compound; symmetry; method; result; experiment
LiSrAsS3; P2_1/c; r2SCAN shifted to the HSE06 gap; "refractive index at long wavelengths 2.29; electronic permittivity 5.24; refractive index at 589 nm 2.43; birefringence at long wavelengths 0.179; birefringence at 589 nm 0.204; onset of direct absorption at 1 per μm 2.99 eV"; -
CaZn2(OH)6·2H2O; P2_1/c; r2SCAN shifted to the HSE06 gap; "refractive index at long wavelengths 1.56; electronic permittivity 2.43; refractive index at 589 nm 1.57; birefringence at long wavelengths 0.016; birefringence at 589 nm 0.018; Abbe number 58"; -
K2Dy4Cu4S9; C2/m; r2SCAN shifted to the HSE06 gap; "refractive index at long wavelengths 2.47; electronic permittivity 6.11; refractive index at 589 nm 2.68; birefringence at long wavelengths 0.108; birefringence at 589 nm 0.173; onset of direct absorption at 1 per μm 2.89 eV"; -
magnesium pyrovanadate (Mg2V2O7); C2/m; r2SCAN shifted to the HSE06 gap; "refractive index at long wavelengths 2.06; electronic permittivity 4.23; refractive index at 589 nm 2.14; birefringence at long wavelengths 0.026; birefringence at 589 nm 0.011; Abbe number 18"; -
TlCu2TcCl8; P-1; r2SCAN+rVV10 shifted to the HSE06 gap; "refractive index at long wavelengths 2.40; electronic permittivity 5.74; refractive index at 589 nm 2.38; birefringence at long wavelengths 0.472; birefringence at 589 nm 0.441; onset of direct absorption at 1 per μm 0.98 eV"; -
copper sulphate (CuSO4); P-1; r2SCAN shifted to the HSE06 gap; "refractive index at long wavelengths 1.72; electronic permittivity 2.96; refractive index at 589 nm 1.76; birefringence at long wavelengths 0.146; birefringence at 589 nm 0.178; Abbe number 25"; CuSO4 (orthorhombic): refractive index 1.739 (single value listed)
C2PN3Cl4; Cmcm; r2SCAN+rVV10 shifted to the HSE06 gap; "refractive index at long wavelengths 1.79; electronic permittivity 3.19; refractive index at 589 nm 1.82; birefringence at long wavelengths 0.222; birefringence at 589 nm 0.245; Abbe number 31"; -
AuSnAsTe3; P2_1/m; r2SCAN+rVV10 shifted to the HSE06 gap; "refractive index at long wavelengths 5.52; electronic permittivity 30.5; refractive index at 589 nm 4.41; birefringence at long wavelengths 1.497; birefringence at 589 nm 0.964; onset of direct absorption at 1 per μm 1.04 eV"; -